Calculated properties

aluminum substituted for hafnium and complexed with one oxygen vacancy at the head-to-tail 90° (011) domain boundary in orthorhombic HfO2 (space group Pca21), a twin that exchanges b and c, by the operation (a,c,b), charge +1, defect at (0, 0, 0) and (0.25, -0.25, -0.25) of the non-polar parent's cell, 3-fold O site, one defect per 74 Å² of wall; HSE06 on r²SCAN+rVV10 geometries (remark: not checked against measurements; the periodic cell distorts the wall's potential step; uncorrected for its images' field, which can attract the wall); magnitude of the defect energy difference between the two domains: 0.001 eV
La in place of Hf paired with a vacancy of O at the 180° domain wall on (100) in polar orthorhombic (Pca21) HfO2, with the tetragonal pattern reversed and the polar layers in register, charge +1, defect at (0, 0, 0) and (-0.25, -0.25, -0.25) of the non-polar parent's cell, 3-fold O site, one defect per 51 Å² of wall; PBEsol on r²SCAN+rVV10 geometries (remark: not checked against measurements; the defect changes its form as the wall passes; uncorrected for its images' field, which can attract the wall); magnitude of the defect energy difference between the two domains: 1.433 eV
N substituting for O at the 180° domain wall on (100) in ferroelectric orthorhombic (Pca2_1) ZrO2, with the tetragonal pattern reversed and the polar layers in register, charge -1, defect at (0.25, 0.75, 0.25) of the non-polar parent's cell, 3-fold O site, one defect per 51 Å² of wall; PBEsol on r²SCAN+rVV10 geometries (remark: not checked against measurements; uncorrected for its images' field, which can attract the wall); magnitude of the defect energy difference between the two domains: 0.000 eV
lanthanum substituted for hafnium and complexed with one oxygen vacancy at the head-to-tail 90° (011) domain boundary in orthorhombic Hf0.5Zr0.5O2 (space group Pca21), a twin that exchanges b and c, by the operation (a,c,b), cations ordered in planes that alternate along a, charge +1, defect at (0, 0, 0) and (0.25, -0.25, -0.25) of the non-polar parent's cell, 3-fold O site, one defect per 75 Å² of wall; PBEsol on r²SCAN+rVV10 geometries (remark: not checked against measurements; the periodic cell distorts the wall's potential step; uncorrected for its images' field, which can attract the wall); magnitude of the defect energy difference between the two domains: 0.000 eV
Si in place of Hf at the 180° domain wall on (010) in polar orthorhombic (Pca21) HfO2, with the tetragonal pattern kept and the polar layers in register, charge 0, defect at (0, 0, 0) of the non-polar parent's cell, one defect per 53 Å² of wall; PBEsol on r²SCAN+rVV10 geometries (remark: not checked against measurements); magnitude of the defect energy difference between the two domains: 0.001 eV
Ti substituting for Hf at the 180° domain wall on (100) in ferroelectric orthorhombic (Pca2_1) Hf0.5Zr0.5O2, with the tetragonal pattern reversed and the polar layers in register, cations ordered in planes that alternate along c, charge 0, defect at (0, 0, 0) of the non-polar parent's cell, one defect per 51 Å² of wall; r²SCAN+rVV10 (remark: not checked against measurements); magnitude of the defect energy difference between the two domains: 0.001 eV
N substituting for O at the 180° domain wall on (010) in ferroelectric orthorhombic (Pca2_1) HfO2, tetragonal mode in phase across the wall, in-register polar layers, -1 charge state, defect position (0.25, 0.75, 0.25) in nonpolar parent cell units, O site of coordination number 3, one defect every 53 Å² of wall; r²SCAN on r²SCAN+rVV10 geometries (remark: not checked against measurements; uncorrected for its images' field, which can attract the wall); magnitude of the defect energy difference between the two domains: 0.001 eV
Y_Hf–V_O pair at the 180° domain wall lying in the (100) plane of the polar o-phase (Pca2₁) of Hf0.5Zr0.5O2, cation layers stacked alternately along c, same tetragonal pattern and aligned polar layers across the wall, defect (q = +1) on nonpolar parent sites (0, 0, 0) and (0.25, -0.25, -0.25), O site of coordination number 3, one defect for every 51 Å² of wall; r²SCAN+rVV10 (remark: not checked against measurements; uncorrected for its images' field, which can attract the wall); magnitude of the defect energy difference between the two domains: 0.245 eV